{"compound": "rhombohedral CAl4Cl6O", "space_group": "R3m, no. 160", "system": "under an applied pressure of 1 GPa", "method": "evGW0@PBEsol", "theoretical electronic band gap [eV]": 4.4}
{"compound": "trigonal CdAgNaSeS", "space_group": "P3m1, no. 156", "method": "WC", "theoretical electronic band gap [eV]": 0.0}
{"compound": "Mo2S2SeTe", "system": "2D slab", "method": "GW (G0W0@r2SCAN)", "theoretical electronic band gap [eV]": 2.2}
{"compound": "cubic CoLiC4O4", "space_group": "P-43m, no. 215", "system": "under an applied pressure of 6 GPa", "method": "DD-RSH-CAM", "theoretical electronic band gap [eV]": 7.5}
{"compound": "tetragonal Co3Ge2", "space_group": "P4/mmm, no. 123", "method": "r2SCAN", "theoretical electronic band gap [eV]": 0.0}
{"compound": "triclinic C8H8OS2", "space_group": "P-1, no. 2", "method": "PBEsol+D3(BJ)", "theoretical electronic band gap [eV]": 2.0}
{"compound": "orthorhombic Br", "space_group": "Cmce, no. 64", "method": "rev-vdW-DF2", "theoretical electronic band gap [eV]": 1.2}
{"compound": "orthorhombic WSi2", "space_group": "Pnma, no. 62", "system": "-1.6% (001) biaxial strain", "experimental value": "WSi2 (hexagonal, P6222): band gap 0.4 eV (film, resistivity vs temperature)", "method": "HSE06", "theoretical electronic band gap [eV]": 0.0}
{"compound": "2H-YCuO2", "space_group": "P63/mmc", "system": "+1.2% biaxial strain in the (10-10) plane", "experimental value": "unstrained YCuO2 (phase not stated): optical gap 3.5 eV", "method": "evGW0@r2SCAN", "theoretical electronic band gap [eV]": 3.9}
{"compound": "orthorhombic Cu3ScO6", "space_group": "Cmmm, no. 65", "system": "ε_[010] = -1.5%, uniaxial", "method": "r2SCAN", "theoretical electronic band gap [eV]": 0.0}
{"compound": "Y4Rh3Pt", "space_group": "P4/mmm", "system": "+3% biaxial strain in the (110) plane", "method": "HSE06", "theoretical electronic band gap [eV]": 0.0}
{"compound": "alpha-O", "space_group": "C2/m", "method": "rVV10+SOC", "theoretical electronic band gap [eV]": 1.2}